## MnBiS2 [C2/m]
HISS results
density of states within about 0.4 eV of the Fermi level: 0.379 states/eV per atom
spin polarisation near the Fermi level: 68.98 %
largest spin moment on one atom: 4.296 μB

## La3IrPt2 [C2/m]
r2SCAN meta-GGA results
lattice constant a: 13.90 Å
lattice constant b: 4.597 Å
lattice constant c: 9.812 Å

## BaPdO3 [C2/m], (010) surface, 5.6 Å film
HSE06 hybrid DFT results
calculated smallest direct gap: 3.365 eV

## SrIr4Zn8 [C2/m], neutral N interstitial, 26-atom cell, from the pure elements
BLYP results
remark: doubtful: it includes the strain energy of another functional's geometry
defect formation energy: 1.46 eV

## barium osmium cobalt oxide BaOsCoO<sub>6</sub> [P312, No. 149]
HSE12 results
calculated band gap: 2.10 eV

## calcium cadmium copper oxide CaCdCu<sub>4</sub>O<sub>6</sub> [Pmm2, No. 25]
SevenNet-0 (machine-learned potential) results
shear modulus (Hill average): 25.93 GPa
Young's modulus (Hill average): 69.58 GPa
highest zone-centre vibration of the computed cell: 569.8 cm⁻¹
energy of mixing from CaCu2O3 and CdCu2O3 in the Pmmn structure: 1.454 meV/atom
Poisson's ratio (Hill average): 0.342
longitudinal speed of sound in a polycrystal: 4.427 km/s

## rutile-type SiO<sub>2</sub> (100) surface, film 6.3 angstroms in thickness
revTPSS results
ionization potential: 8.76 eV
lab value: SiO2 (amorphous): ionisation energy = 9.4 eV

## TiWCoPt [Pmmm], Ta substituting for Ti, 1 in 8
HSE06 hybrid DFT results
substitution energy: 0.12 eV

## copper aluminum telluride CuAlTe<sub>2</sub>, neutral vacant Te site (Va<sub>Te</sub>) (site 1 of 2) in a sheet, relative to the pure elements, supercell of 36 atoms
DFT-LDA results
remark: doubtful: it includes the strain energy of another functional's geometry
defect formation energy: 1.62 eV

## lithium lanthanum iron oxide LiLa<sub>2</sub>FeO<sub>6</sub> [R-3, No. 148], Pt replacing Fe (Pt<sub>Fe</sub>), 1 of 4 replaced
GGA-PBEsol results
remark: not the ground state
net spin moment of the cell: 10 μB
largest spin moment on one atom: 2.208 μB

## intermetallic Au<sub>4</sub>Cu<sub>5</sub>Zn [C2/m, No. 12]
r²SCAN+SOC results
density of states within about 0.2 eV of the Fermi level: 0.283 states/eV per atom

## In<sub>3</sub>Ga<sub>3</sub>P<sub>2</sub>SbAs<sub>3</sub> [P1, No. 1]
GGA-PBEsol results
energy of mixing from In3Ga3P2Sb4 and In3Ga3P2As4 in the C222 structure: 7.519 meV/atom